First-principles data

With harmonic transition-state theory on r2SCAN+rVV10//rev-vdW-DF2, we obtain for HCOOH(a) → CHOH(a) + O(a) on the Ir(111) facet (remark: the same calculation in rev-vdW-DF2 missed its lab check on barriers) a log10 of the forward rate constant in s⁻¹ at 200 °C of 2.2, a log10 of the forward rate constant in s⁻¹ at 300 °C of 3.9, a log10 of the forward rate constant in s⁻¹ at 400 °C of 5.1, a common logarithm of the rate constant of the back reaction in s⁻¹ per site, at 300 °C and unit coverages of 4.9 and a log10 of the reactive sticking coefficient at 300 °C of -4.6.